H-terminated Si(001)-(2×1) except at the reaction site, reaction PH3(g) → PH2* + H* (dissociative adsorption; PH2 goes to the Si atom and H to the Ge atom) at the two atoms of one dimer (bare Si and bare Ge), surface supercell of 2.36 nm²
functional: rev-vdW-DF2//r²SCAN+rVV10
remark: not checked against measurements
energy of adsorption before reaction, with negative values for bound states: -1.06 eV
E(product) − E(separated reactants): -1.83 eV